DFT results

With HSE06, we obtain for a Se_O center in monoclinic InGaZnO₄ (IGZO) in P2/m, #10 (cation-ordered structure, O site coordinated by 1 Ga + 3 In, average distance 2.15 Å, total magnetic moment 1 μB for q = +1 and 0 μB for q = 0, metastable configuration for q = +1) (remark: one charge is never the lowest (negative U); such values missed their lab check) an E(q = +1, R_eq of q = 0) − E(q = +1, R_eq of q = +1) of 0.72 eV, a Huang-Rhys parameter for charge state +1, from the relaxed geometry of charge state 0 of 24, an effective mode energy in charge state +1, one-dimensional +1/0 configuration coordinate of 22 meV, an E(q = 0, R_eq of q = +1) − E(q = 0, R_eq of q = 0) of 0.97 eV, a Huang-Rhys parameter for charge state 0, from the relaxed geometry of charge state +1 of 31 and an effective mode energy in charge state 0, one-dimensional +1/0 configuration coordinate of 27 meV.
With HISS, we obtain for F on N's site next to a vacancy of Ga in wurtzite GaN in P63mc (net spin 1 μB at charge 0 and 0 μB at charge -1) (remark: such values missed their lab check) a vertical emission energy for recombination of a conduction band electron with the defect in charge state 0 of 1.34 eV, a vertical photoionization energy for electron emission from charge state -1 of 2.80 eV, an E_em^vert (h⁺ capture, initial q = -1) of 1.26 eV and a vertical optical ionization energy, hole to the valence band, initial charge state 0 of 2.72 eV.
Calculations on the aqueous cleavage of the Ge-Si bond of Ge(SiH3)2(OH)-SiH3 (a cluster model of SiGe) by water (3 further explicit waters, in pure water, direct path with no adduct) with ωB97M-V/SMD//B3LYP-D4 (remark: this method missed its lab check; the change with temperature is unreliable; ωB97M-V's barriers for Ge and SiGe are far above those from measured etch rates) yield an activation free energy at 80 °C (largest rise from the reactants or any earlier minimum) of 173.0 kJ/mol, a log10 of the per-bond transition state theory rate in s⁻¹ at 80 °C in pure H2O of -12.7, an activation free energy at 160 °C (largest rise from the reactants or any earlier minimum) of 185.9 kJ/mol and a log10 of the per-bond transition state theory rate in s⁻¹ at 160 °C in pure H2O of -9.5.
Calculations on an M-phase (P21/c) ZrO₂ (010) film with 5 layers of metal ions and vacuum on both sides (adsorbate-free) with r2SCAN+rVV10 (remark: the same calculation in HSE06 missed its lab check; it may have no barrier to the lower form; only metastable; the k-mesh can miss a band edge) yield an ionization energy from the bulk VBM at the surface with the higher vacuum level of 8.10 eV and an IP (bulk VBM, lower-vacuum-level side) of 7.95 eV.